Computed values

## D024 ZrPt3 (P63/mmc, no. 194)
r2SCAN + SOC results
remark: The undoped crystal's own electrons and holes change the coefficient by 10 μV/K or more up to 10²⁰ per cm³ at 300 K, up to 10²¹ at 600 K and up to 10²¹ at 900 K, and the second set's often at heavier doping and lower temperature too. Those values, of which some even have their sign reversed, hang on the overlap, and on giving electrons and holes the same relaxation time. HSE06 gives these bands no gap
intrinsic carrier concentration at room temperature: 5.2e+20 per cm³
intrinsic carrier concentration at 600 K: 5.6e+20 per cm³
intrinsic carrier concentration at 900 K: 6.6e+20 per cm³

## AgPSe (Pnma)
r2SCAN + SOC results
remark: The undoped crystal's own electrons and holes change the coefficient by 10 μV/K or more up to 10²⁰ per cm³ at 300 K, up to 10²⁰ at 600 K and up to 10²¹ at 900 K, and the second set's often at heavier doping and lower temperature too. Those values, of which some even have their sign reversed, hang on the overlap, and on giving electrons and holes the same relaxation time. r2SCAN can close a real gap. HSE06 gives these bands a gap of 0.02 eV
intrinsic carrier concentration at room temperature: 1.5e+20 per cm³
intrinsic carrier concentration at 600 K: 2.3e+20 per cm³
intrinsic carrier concentration at 900 K: 3.2e+20 per cm³

## monoclinic scandium tin telluride (Sc2SnTe4) (C2/m, no. 12)
r2SCAN + SOC results
remark: The undoped crystal's own electrons and holes change the coefficient by 10 μV/K or more up to 10¹⁹ per cm³ at 300 K, up to 10²⁰ at 600 K and up to 10²⁰ at 900 K, and the second set's often at heavier doping and lower temperature too. Those values, of which some even have their sign reversed, hang on the gap, and on giving electrons and holes the same relaxation time. r2SCAN usually makes a gap too narrow. HSE06 gives these bands a gap of 0.27 eV
intrinsic carrier concentration at room temperature: 6.8e+18 per cm³
intrinsic carrier concentration at 600 K: 2.8e+19 per cm³
intrinsic carrier concentration at 900 K: 6.4e+19 per cm³

## monoclinic potassium selenide (KSe3) (C2, no. 5)
HSE06 + SOC results
intrinsic carrier concentration at 600 K: 1.4e+15 per cm³
intrinsic carrier concentration at 900 K: 1.2e+17 per cm³

## Zr2RuPdSb2 (I-42d)
HSE06 + SOC results
intrinsic carrier concentration at 600 K: 1.7e+15 per cm³
intrinsic carrier concentration at 900 K: 1.6e+17 per cm³

## Tl2Pt2O7 (Fd-3m)
HSE06 + SOC results
intrinsic carrier concentration at 900 K: 1.9e+15 per cm³

## tetragonal magnesium zinc tin arsenide (MgZnSn2As4) (I-4, no. 82)
r2SCAN + SOC results
remark: The undoped crystal's own electrons and holes change the coefficient by 10 μV/K or more up to 10¹⁹ per cm³ at 900 K, and the second set's often at heavier doping and lower temperature too. Those values hang on the gap, and on giving electrons and holes the same relaxation time. r2SCAN usually makes a gap too narrow. HSE06 gives these bands a gap of 0.93 eV
intrinsic carrier concentration at room temperature: 3.1e+13 per cm³
intrinsic carrier concentration at 600 K: 2.9e+16 per cm³
intrinsic carrier concentration at 900 K: 4.3e+17 per cm³

## rhombohedral Cu3TaTe3Se (R3m, no. 160)
r2SCAN + SOC results
remark: The undoped crystal's own electrons and holes change the coefficient by 10 μV/K or more up to 10¹⁸ per cm³ at 900 K, and the second set's often at heavier doping and lower temperature too. Those values hang on the gap, and on giving electrons and holes the same relaxation time. r2SCAN usually makes a gap too narrow. HSE06 gives these bands a gap of 1.60 eV
intrinsic carrier concentration at 600 K: 1.1e+15 per cm³
intrinsic carrier concentration at 900 K: 1.1e+17 per cm³

## α-Ta2C (P-3m1, no. 164)
HSE06 + SOC results
intrinsic carrier concentration at room temperature: 5.7e+20 per cm³
intrinsic carrier concentration at 600 K: 6.4e+20 per cm³
intrinsic carrier concentration at 900 K: 7.5e+20 per cm³

## orthorhombic magnesium osmium boride (MgOs3B4) (Cmcm, no. 63)
HSE06 + SOC results
intrinsic carrier concentration at room temperature: 6.2e+21 per cm³
intrinsic carrier concentration at 600 K: 6.2e+21 per cm³
intrinsic carrier concentration at 900 K: 6.2e+21 per cm³

## tetragonal mercury cadmium telluride (HgCd3Te4) (P-4m2, no. 115)
HSE06 + SOC results
intrinsic carrier concentration at 600 K: 2.6e+15 per cm³
intrinsic carrier concentration at 900 K: 7.7e+16 per cm³

## trigonal lead bismuth telluride (PbBi4Te7) (P-3m1, no. 164)
HSE06 + SOC results
intrinsic carrier concentration at room temperature: 1.2e+18 per cm³
intrinsic carrier concentration at 600 K: 1e+19 per cm³
intrinsic carrier concentration at 900 K: 2.8e+19 per cm³

## O3-NiO2
r2SCAN+U + SOC results
remark: The undoped crystal's own electrons and holes change the coefficient by 10 μV/K or more up to 10¹⁸ per cm³ at 900 K, and the second set's often at heavier doping and lower temperature too. Those values hang on the gap, and on giving electrons and holes the same relaxation time. HSE06 gives these bands a gap of 2.56 eV
intrinsic carrier concentration at 900 K: 7.6e+16 per cm³

## tetragonal zinc indium tin antimonide (ZnIn2SnSb4) (I-42m, no. 121)
HSE06 + SOC results
intrinsic carrier concentration at room temperature: 1.1e+16 per cm³
intrinsic carrier concentration at 600 K: 3.3e+17 per cm³
intrinsic carrier concentration at 900 K: 2e+18 per cm³

## hexagonal potassium gold arsenide (K5AuAs2) (P63/mmc, no. 194)
r2SCAN + SOC results
remark: The undoped crystal's own electrons and holes change the coefficient by 10 μV/K or more up to 10¹⁸ per cm³ at 600 K and up to 10¹⁹ at 900 K, and the second set's often at heavier doping and lower temperature too. Those values, of which some even have their sign reversed, hang on the gap, and on giving electrons and holes the same relaxation time. r2SCAN usually makes a gap too narrow. HSE06 gives these bands a gap of 1.00 eV
intrinsic carrier concentration at 600 K: 9.8e+16 per cm³
intrinsic carrier concentration at 900 K: 1.9e+18 per cm³

## In2TeSe2 (C2/m)
HSE06 + SOC results
intrinsic carrier concentration at 600 K: 6.8e+15 per cm³
intrinsic carrier concentration at 900 K: 3.1e+17 per cm³

## monoclinic gold aluminum telluride (AuAlTe) (C2/m, no. 12)
r2SCAN + SOC results
remark: The undoped crystal's own electrons and holes change the coefficient by 10 μV/K or more up to 10²⁰ per cm³ at 300 K, up to 10²⁰ at 600 K and up to 10²⁰ at 900 K, and the second set's often at heavier doping and lower temperature too. Those values, of which some even have their sign reversed, hang on the overlap, and on giving electrons and holes the same relaxation time. r2SCAN can close a real gap. HSE06 gives these bands no gap
intrinsic carrier concentration at room temperature: 2.3e+20 per cm³
intrinsic carrier concentration at 600 K: 2.5e+20 per cm³
intrinsic carrier concentration at 900 K: 3e+20 per cm³

## Ag2In2Te3S (C2)
r2SCAN + SOC results
remark: The undoped crystal's own electrons and holes change the coefficient by 10 μV/K or more up to 10¹⁸ per cm³ at 600 K and up to 10¹⁹ at 900 K, and the second set's often at heavier doping and lower temperature too. Those values, of which some even have their sign reversed, hang on the gap, and on giving electrons and holes the same relaxation time. r2SCAN usually makes a gap too narrow. HSE06 gives these bands a gap of 0.94 eV
intrinsic carrier concentration at room temperature: 1e+14 per cm³
intrinsic carrier concentration at 600 K: 6e+16 per cm³
intrinsic carrier concentration at 900 K: 7.4e+17 per cm³

## orthorhombic Ag2PbGeS4 (Ama2, no. 40)
HSE06 + SOC results
intrinsic carrier concentration at 900 K: 2.2e+15 per cm³

## MgHgTe2 (I-42d)
r2SCAN + SOC results
intrinsic carrier concentration at 600 K: 6e+14 per cm³
intrinsic carrier concentration at 900 K: 3.7e+16 per cm³

## antiperovskite Y3InC
HSE06 + SOC results
intrinsic carrier concentration at room temperature: 6.7e+19 per cm³
intrinsic carrier concentration at 600 K: 1e+20 per cm³
intrinsic carrier concentration at 900 K: 1.6e+20 per cm³

## Si (Ia-3)
HSE06 + SOC results
intrinsic carrier concentration at room temperature: 1.3e+19 per cm³
intrinsic carrier concentration at 600 K: 2.8e+19 per cm³
intrinsic carrier concentration at 900 K: 4.9e+19 per cm³

## tetragonal tantalum arsenide (TaAs) (I41md, no. 109)
HSE06 + SOC results
intrinsic carrier concentration at room temperature: 2.9e+19 per cm³
intrinsic carrier concentration at 600 K: 8.2e+19 per cm³
intrinsic carrier concentration at 900 K: 1.6e+20 per cm³

## antiperovskite Sc3PbB
HSE06 + SOC results
intrinsic carrier concentration at room temperature: 1.6e+20 per cm³
intrinsic carrier concentration at 600 K: 2.7e+20 per cm³
intrinsic carrier concentration at 900 K: 3.9e+20 per cm³

## tetragonal Ag2InBSe4 (I-4, no. 82)
HSE06 + SOC results
intrinsic carrier concentration at 900 K: 4.3e+15 per cm³

## orthorhombic strontium carbide (Sr2C3) (Fdd2, no. 43)
r2SCAN + SOC results
remark: The undoped crystal's own electrons and holes change the coefficient by 10 μV/K or more up to 10¹⁸ per cm³ at 900 K, and the second set's often at heavier doping and lower temperature too. Those values hang on the gap, and on giving electrons and holes the same relaxation time. r2SCAN usually makes a gap too narrow. HSE06 gives these bands a gap of 1.70 eV
intrinsic carrier concentration at 900 K: 1e+17 per cm³

## Ba4BiSbO (I4mm)
HSE06 + SOC results
intrinsic carrier concentration at 600 K: 1.7e+16 per cm³
intrinsic carrier concentration at 900 K: 3.5e+17 per cm³

## orthorhombic Hg2CdTe2S (Cmc21, no. 36)
HSE06 + SOC results
intrinsic carrier concentration at room temperature: 2.2e+14 per cm³
intrinsic carrier concentration at 600 K: 7.6e+16 per cm³
intrinsic carrier concentration at 900 K: 7.2e+17 per cm³

## monoclinic barium nickel sulfide (BaNi2S4) (P21/m, no. 11)
HSE06 + SOC results
intrinsic carrier concentration at 900 K: 1.7e+15 per cm³

## orthorhombic indium aluminum antimonide (InAl4Sb5) (Imm2, no. 44)
HSE06 + SOC results
intrinsic carrier concentration at 900 K: 1.1e+16 per cm³

## C12H2AgBr2N4 (P-1)
HSE06 + SOC results
intrinsic carrier concentration at room temperature: 3.8e+15 per cm³
intrinsic carrier concentration at 600 K: 2.4e+18 per cm³
intrinsic carrier concentration at 900 K: 2.4e+19 per cm³

## Ga3AlSb4 (P-43m)
r2SCAN + SOC results
remark: The undoped crystal's own electrons and holes change the coefficient by 10 μV/K or more up to 10¹⁸ per cm³ at 600 K and up to 10¹⁹ at 900 K, and the second set's often at heavier doping and lower temperature too. Those values, of which some even have their sign reversed, hang on the gap, and on giving electrons and holes the same relaxation time. r2SCAN usually makes a gap too narrow. HSE06 gives these bands a gap of 0.83 eV
intrinsic carrier concentration at room temperature: 2.4e+14 per cm³
intrinsic carrier concentration at 600 K: 1.2e+17 per cm³
intrinsic carrier concentration at 900 K: 1.4e+18 per cm³